Computed values

r2SCAN gives a (110) slab of CaFe<sub>4</sub>B<sub>4</sub> [P4<sub>2</sub>/n] a WF of 2.70 eV.

r2SCAN gives a (10-10) slab of Sc<sub>2</sub>RuAl<sub>3</sub> [P6<sub>3</sub>/mmc] a WF of 3.48 eV.

LDA gives a (001) slab of YTaGe [P4/nmm] a WF of 2.65 eV.

r2SCAN gives a (10-1) slab of Sr<sub>2</sub>GaSnN [P2<sub>1</sub>/m] a WF of 3.27 eV.

r2SCAN gives a (321) slab of ZrMo<sub>2</sub>Al<sub>4</sub> [I4/mmm] a WF of 4.14 eV.

PBEsol predicts that a (10-11) slab of Cu<sub>2</sub>ZrSn [P6<sub>3</sub>/mmc] has a WF of 4.11 eV.

r2SCAN predicts that a (012) slab of Zr<sub>6</sub>ON<sub>2</sub> [Pnnm] has a WF of 3.13 eV.

r2SCAN predicts that a (10-11) slab of Ag<sub>2</sub>P<sub>3</sub>O<sub>9</sub> [P6<sub>3</sub>/mcm] has a WF of 7.78 eV.

r2SCAN predicts that the (201) surface of GdCuSb2 [P4/nmm] has a WF of 4.31 eV.

r2SCAN gives a (101) slab of Zr<sub>4</sub>CoCu [P4/mcc] a WF of 3.55 eV.

r2SCAN gives the (112) surface of Nb5GaSn2 [I4/mcm] a WF of 3.92 eV.

r2SCAN+rVV10 gives a (001) slab of parkerite-type Rh<sub>3</sub>Bi<sub>2</sub>S<sub>2</sub> a WF of 4.59 eV.

r2SCAN gives the (100) surface of Pt5Zn6 [Immm] a WF of 4.82 eV.

r2SCAN predicts that a (102) slab of BaAg<sub>2</sub>Sn<sub>2</sub> [I4/mmm] has a WF of 3.46 eV.

r2SCAN gives a (121) slab of CaRuO<sub>3</sub> [Pnma] a WF of 4.63 eV.

RPBE predicts that a (2-1-12) slab of Pd<sub>7</sub>Ag<sub>2</sub> [P-31m] has a WF of 4.68 eV.

r2SCAN predicts that a (20-1) slab of CaAu<sub>6</sub> [C2/c] has a WF of 4.22 eV.

r2SCAN+rVV10 predicts that a (0001) slab of Ba<sub>2</sub>CuZn [P6<sub>3</sub>/mmc] has a WF of 2.58 eV.

r2SCAN predicts that a (10-10) slab of MoN [P6<sub>3</sub>/mmc] has a WF of 4.82 eV. Measurements on MoN (phase not stated) find a work function of 5.33 eV (capacitor top electrode material).

RPBE gives a (310) slab of Pd<sub>16</sub>B<sub>3</sub> [C2/c] a WF of 4.56 eV.

r2SCAN gives the (112) surface of Li2MgAl5 [I4/mmm] a WF of 3.78 eV.

r2SCAN predicts that a (311) slab of Sc<sub>2</sub>VIr<sub>5</sub>B<sub>2</sub> [P4/mbm] has a WF of 4.42 eV.

r2SCAN+rVV10 predicts that the (11-23) surface of La2MgAl3 [R-3m] has a WF of 3.32 eV.

r2SCAN+rVV10 gives the (112) surface of Sc4As2O [I4/mmm] a WF of 3.65 eV.